Computed values

| formula | symmetry | case | theory | remark | result |
|---|---|---|---|---|---|
| CuIn3P2Te2 | P-4m2 | small hole polaron | r²SCAN+rVV10 | no self-trapped carrier was found | stabilisation energy of the self-trapped state 0.00 eV |
| NbPt2Zn | P4/mmm | (101) surface, ending in half a plane of Zn over Pt | r2SCAN meta-GGA | - | direction-averaged surface stress (tensile positive) 3.8 N/m |
| BaCu2Si | R-3m | (10-14) surface, ending in Cu over BaSi | r2SCAN meta-GGA | - | change in distance of the outermost Cu atoms from the slab midplane on relaxation -0.30 Å |
| HfSiO4 | I41/amd | substitutional F on the O site complexed with substitutional La on the Hf site (F(O)–La(Hf)) | PBE0 | the host may rearrange around F_O–La_Hf(-2); the host may rearrange around F_O(-1) | association energy for (F(O)–La(Hf))^2- formed from F(O)^- + La(Hf)^- (energy released on pairing) -0.03 eV |
| PdTeBr2 | P-1 | - | r²SCAN+rVV10 | - | V/N 26.8 Å^3/atom |
| bixbyite In2O3 | Ia-3 | Al on In's site next to Mg on In's site | HSE06 hybrid DFT | the host may rearrange around Al_In–Mg_In(+2); the host may rearrange around Mg_In(+1) | association energy for (Al(In)–Mg(In))^2+ formed from Al(In)^+ + Mg(In)^+ (energy released on pairing) 0.08 eV |
| CaGaSn | P63/mmc | (10-10) face, top layer a half-occupied layer of Ca, then GaSn | r2SCAN meta-GGA | - | direction-averaged surface stress (tensile positive) 1.3 N/m |
| AgCd2AlS4 | I-42m | substitutional Dy on the Cd site (Dy(Cd)), at the allowed chemical potentials that minimize its formation energy | r²SCAN with HSE06 band edges | - | energy of formation for net charge +1 with the electron chemical potential at the VBM -0.37 eV; energy of formation for net charge 0 with the electron chemical potential at the VBM 2.06 eV |
| PtCu4 | I4/m | (101) surface, ending in Cu over Cu and Pt | r2SCAN meta-GGA | - | change in distance of the outermost Cu atoms from the slab midplane on relaxation -0.22 Å |
| ordered ZnTe0.25Se0.75 | P-43m | neutral Zn vacancy (V(Zn)), Zn-rich limit | r²SCAN+rVV10 | - | formation energy 3.13 eV |
| AgAl0.9Ga0.1O2 | R-3m | randomly substituted solid solution | r2SCAN meta-GGA | - | mean separation between nearest-neighbor gallium and oxygen atoms 1.98 Å; mean separation between nearest-neighbor aluminum and oxygen atoms 1.92 Å |
| Si | - | substitutional Pt atom complexed with a substitutional Se atom (Pt(Si)–Se(Si)) | HSE06 hybrid DFT | shallow levels aren't counted | most positive stable charge state 2 e; minimum stable charge 0 e |